Calculated properties

LAK ΔSCF on r2SCAN geometries gives a Zn atom (neighbours O at 1.90, 1.95, 2.03 and 2.05 Å; nearest metal In at 2.97 Å; 2.39 Å from the defect) at interstitial H (charge +1; as a hydroxyl; nearest metals Zn at 2.4 Å, Zn at 2.4 Å, In at 2.5 Å, Ga at 2.6 Å and Ga at 2.9 Å) in amorphous InGaZnO4 generated with a cooling rate of 3 K/ps (remark: not checked against measurements; a learned potential made the glass; includes a lasting rearrangement of the glass; without the cell's charged background, about 0.2 eV higher per unit of positive charge) a ΔBE(Zn 2p) relative to the Zn mean in the defect-free film of -0.01 eV.